Calculated properties

Calculations on gaseous SO2F2 (name: sulfuryl fluoride) with binary-encounter-Bethe (BEB) theory on G0W0 levels//ωB97X-D3(BJ) (remark: not checked against measurements) yield an electron ionization (EI) cross-section peak energy of 110 eV.

Calculations on gaseous PhNHMe (name: N-methylaniline) with binary-encounter-Bethe (BEB) theory on G0W0 levels//ωB97X-D3(BJ) (remark: not checked against measurements) yield an electron ionization (EI) cross-section peak energy of 72 eV.

Calculations on gaseous AlMe2Et (name: ethyldimethylaluminium) with binary-encounter-Bethe (BEB) theory on G0W0 levels//ωB97X-D3(BJ) (remark: not checked against measurements) yield an electron ionization (EI) cross-section peak energy of 67 eV.

With binary-encounter-Bethe (BEB) theory on G0W0 levels//ωB97X-D3(BJ), we obtain for gaseous Ga(allyl) (name: (allyl)gallium) (remark: not checked against measurements) an electron ionization (EI) cross-section peak energy of 68 eV.

With binary-encounter-Bethe (BEB) theory on G0W0 levels//ωB97X-D3(BJ), we obtain for gaseous Si(NH2)2 (name: diamidosilicon) (remark: not checked against measurements) an electron ionization (EI) cross-section peak energy of 68 eV.

With binary-encounter-Bethe (BEB) theory on G0W0 levels//ωB97X-D3(BJ), we obtain for gaseous InHMeCl (name: chlorohydrido(methyl)indium) (remark: not checked against measurements) an electron ionization (EI) cross-section peak energy of 71 eV.

With binary-encounter-Bethe (BEB) theory on G0W0 levels//ωB97X-D3(BJ), we obtain for gaseous N2F2 (name: difluorodiazene) (remark: not checked against measurements) an electron ionization (EI) cross-section peak energy of 112 eV.